DFT results

CsMg3ZnPAs2 in Pmm2, No. 25 (-0.5% biaxial strain parallel to (010)) was studied in MACE-MPA-0+D3(BJ) (machine-learned potential), where its average volume per atom equals 23.9 Å³/atom. Within PBEsol, barium aluminum oxide (Ba3Al2O6) in I4/mmm, No. 139 is found to have a computed minimum direct band gap of 1.602 eV. Within MACE-MPA-0+D3(BJ) (machine-learned potential), gallium copper sulfide (GaCuS2) in R-3m, No. 166 is found to have a Hill-averaged shear modulus G_H of 20.96 GPa, a Young's modulus (Voigt–Reuss–Hill average) of 57.90 GPa, an elastic stiffness c11 of 107.0 GPa, an elastic stiffness c12 of 43.90 GPa, an elastic stiffness c13 of 51.46 GPa and an elastic stiffness c33 of 294.9 GPa. Within r2SCAN, Mg3Cu4Sn in I4/mmm is found to have a ρ of 5.985 g/cm^3, an avg. NN distance r_NN of 2.705 angstrom and an average of the 8 shortest interatomic distances from the Sn site of 2.745 angstrom.